* third transition state in the aqueous cleavage of the Si-N bond of Si(OSiH3)2(NH2)-NHSiH3 (a cluster model of silicon oxynitride) by H2F3⁻, 3 further explicit waters, etchant at 1 mol/L, associative path; at this point: Si-F forms: ωB97M-V/SMD//B3LYP-D4 Wiberg bond order (WBO) of the silicon–nitrogen bond to the leaving group 0.50, IAO net charge q(Si) of the central atom 1.86 e, charge of the departing N atom in the intrinsic atomic orbital basis -0.96 e, forming-bond Si–F Wiberg index 0.05
* second intermediate in the aqueous cleavage of the Si-N bond of Si(NHSiH3)F2-NHSiH3 (a cluster model of silicon nitride) by two HF, 3 further explicit waters, etchant at 1 mol/L, its parts already together, associative path; at this point: adduct: ωB97M-V/SMD//B3LYP-D4 Wiberg bond order (WBO) of the silicon–nitrogen bond to the leaving group 0.54, IAO net charge q(Si) of the central atom 1.94 e, charge of the departing N atom in the intrinsic atomic orbital basis -0.97 e
* INT3 of NH3-assisted hydrolysis of the Si-N bond in the Si₃N₄ cluster model Si(NHSiH3)2(NH2)-NHSiH3 in aqueous solution, 3 further explicit waters, etchant at 1 mol/L, associative path; at this point: adduct: ωB97M-V/SMD//B3LYP-D4 Wiberg bond order (WBO) of the silicon–nitrogen bond to the leaving group 0.42, IAO net charge q(Si) of the central atom 1.72 e, charge of the departing N atom in the intrinsic atomic orbital basis -0.94 e, Wiberg bond index (WBI) for the new Si-O bond 0.79
* the first intermediate in the aqueous cleavage of the Si-N bond of SiF3-N(SiH3)2 (a cluster model of silicon nitride) by F⁻, 6 further explicit waters, etchant at 1 mol/L, associative path; at this point: adduct: ωB97M-V/SMD//B3LYP-D4 Wiberg bond order (WBO) of the silicon–nitrogen bond to the leaving group 0.75, IAO net charge q(Si) of the central atom 1.98 e, charge of the departing N atom in the intrinsic atomic orbital basis -1.33 e
* fifth intermediate in the aqueous cleavage of the Si-N bond of SiF2-NH in the ring SiF2NH(SiH2NH) (a cluster model of silicon nitride) by water (helped by H3PO4), 3 further explicit waters, etchant at 1 mol/L, associative path; at this point: adduct: ωB97M-V/SMD//B3LYP-D4 Wiberg bond order (WBO) of the silicon–nitrogen bond to the leaving group 0.43, IAO net charge q(Si) of the central atom 1.85 e, charge of the departing N atom in the intrinsic atomic orbital basis -0.94 e
* 3rd TS for Si-N cleavage with HF2⁻(aq) as the etching species and the SiF3-NHCH3 cluster standing in for SiCN, 3 further explicit waters, etchant at 1 mol/L, associative path; at this point: Si-F forms: ωB97M-V/SMD//B3LYP-D4 Wiberg bond order (WBO) of the silicon–nitrogen bond to the leaving group 0.48, IAO net charge q(Si) of the central atom 2.05 e, charge of the departing N atom in the intrinsic atomic orbital basis -0.64 e, forming-bond Si–F Wiberg index 0.04
* transition state 2 for Si-N bond breaking by H2O in the silicon nitride model cluster Si(NH2)2(OH)-NHSiH3 in water, 4 further explicit waters, in pure water, associative path; at this point: 2 H transfers: ωB97M-V/SMD//B3LYP-D4 Wiberg bond order (WBO) of the silicon–nitrogen bond to the leaving group 0.75, IAO net charge q(Si) of the central atom 1.75 e, charge of the departing N atom in the intrinsic atomic orbital basis -1.19 e
* TS3 of the aqueous SiF3-N(SiH3)2 + HF2⁻ reaction (Si–N cleavage, cluster model of SiN_x), 6 further explicit waters, etchant at 1 mol/L, associative path; at this point: 2 H transfers: ωB97M-V/SMD//B3LYP-D4 Wiberg bond order (WBO) of the silicon–nitrogen bond to the leaving group 0.53, IAO net charge q(Si) of the central atom 1.95 e, charge of the departing N atom in the intrinsic atomic orbital basis -1.30 e